Calculations on CuNiSbS3 [P212121, No. 19] (ε_biax = +1% in the (001) plane) with DFT-PBEsol yield an elastic strain energy of 0.837 meV atom⁻¹ and an avg. in-plane stress (+ = tension) of 0.830 GPa.
With AM05, we obtain for Sc3Co2Zn [P4/mmm, No. 123] (non-spin-polarized) (remark: doubtful: it includes the strain energy of another functional's geometry) an energy relative to the ferromagnetically initialized state of 1.77 meV per Co atom.
With SevenNet-0 (machine-learned potential), we obtain for CoPt7 [I4/mmm, No. 139] (ε_biax = +1.6% in the (001) plane, all other strains zero) an elastic strain energy of 11.10 meV atom⁻¹ and an avg. in-plane stress (+ = tension) of 7.059 GPa.
Calculations on Ni2Cu3Au3 [P2/m, No. 10] with MACE-MPA-0 (machine-learned potential) (remark: without LO-TO splitting) yield a highest Γ-point phonon frequency of 231 cm⁻¹.
Calculations on Zr4Ta2SiC4 [C2/m] (at 4 GPa) with hybrid DFT (HSE06) yield an electronic density of states near the Fermi level (within about 0.4 eV) of 0.269 states/eV per atom.
Calculations on RbFeO6I [P312] (at 5 GPa) with hybrid DFT (HSE06) yield a largest single-site spin moment (m_max) of 1.920 μB and a median optical transition energy of 8.820 eV.
Calculations on Hf3Co6B3Si2Ge [Fmm2, No. 42] (ε_biax = -0.75% in the (001) plane) with DFT (r2SCAN) yield a volume per atom of 11.6 Å³/atom.
With DFT-PBEsol, we obtain for Rb2AuI3Br2 [P-1] a formation energy of -1.04 eV atom⁻¹.
With PET-OMat-S (machine-learned potential), we obtain for hexagonal gadolinium oxide [P-3m1, No. 164] (+1.8% shear, axes [11-20] and [1-100]) an elastic strain energy of 0.597 meV atom⁻¹ and a shear stress of 0.764 GPa.
Calculations on C2N2Se3 [Pnma, No. 62] (at 2 gigapascals) with DFT (LDA) (remark: doubtful) yield a harmonic average of the effective mass of holes over crystal directions of 0.844 mₑ.
Calculations on AgNaIn2Te4 [Pmm2, No. 25] with BEEF-vdW yield a ΔE relative to the I-42m configuration of -1.721 meV atom⁻¹.
Calculations on Hf3V2O10 [R-3m, No. 166] with PET-OMat-S (machine-learned potential) yield a K0 of 247 GPa.
With DFT (LDA), we obtain for Sc3TiO [Pm-3m] (remark: not the ground state; doubtful) a formation energy of -1.29 eV atom⁻¹.
Calculations on YAlCO [R-3m] (-2.4% uniaxial strain along [11-20], other dimensions held) with MS0 yield a CBM effective mass of 0.40 mₑ.
With DFT (r2SCAN), we obtain for Co3Si [P63/mmc, No. 194] (uniaxial [1-100] strain of -1.5%) an electronic density of states near the Fermi level (within about 0.2 eV) of 0.900 states/eV per atom, an elastic strain energy of 2.889 meV atom⁻¹ and a tension-positive uniaxial stress of -6.123 GPa.
With r2SCAN+D3(BJ), we obtain for V2Sn3Se10 [P-3m1, No. 164] a length of lattice vector a of 3.711 Å, a c-axis lattice parameter of 30.07 Å, a density of 5.778 g/cc, a mean nearest-neighbor separation of 2.631 Å, a shortest bond length from V to its first coordination sphere of 2.555 Å and a maximum first-shell bond length around vanadium of 2.557 Å.